CaH2F4 (space group Fddd)
functional: vdW-DF2
formation energy per atom: -2.8 eV/atom

Mg4SSe2Te (space group Fmm2)
functional: N12
median ħω of optical transitions: 5.933 eV

Ag2CdGeTe3S (space group Cm), 50% unlike-species pairs, Cm ordering
functional: PBEsol
mean atomic volume: 29 Å³ per atom

TiTaMoIr (space group F-43m)
functional: WC
mean atomic volume: 15 Å³ per atom

Li6WO6 (space group R-3)
functional: PET-MAD-S 1.6 (machine-learned potential)
mean atomic volume: 9 Å³ per atom

V2W4C3N3 (space group P3m1)
functional: r²SCAN
incompressibility: 368 GPa

Ti4AlSiC2 (space group P-6m2)
functional: PET-OMat-S (machine-learned potential)
incompressibility: 148 GPa

LaIr2AsSi (space group I4mm)
functional: PET-OMat-S (machine-learned potential)
incompressibility: 132 GPa

scheelite-type yttrium vanadate (space group I4_1/a)
functional: revTPSS
hole effective mass (harmonic mean over directions): 2.248 m0

Cd3Hg2S3Te2 (space group I-4m2)
functional: PET-OMAD-S (machine-learned potential)
incompressibility: 50 GPa

chalcopyrite copper aluminum sulfide, -1% (110) biaxial strain
functional: r²SCAN
median ħω of optical transitions: 6.874 eV
strain energy E_s: 2.013 meV per atom
mean in-plane stress σ_∥ (positive = tensile): -1.638 GPa

Li4CdN2 (space group C2/m), -2.4% (0001) biaxial strain
functional: HSE06
remark: doubtful
Im(ñ) at 589 nm: 0.001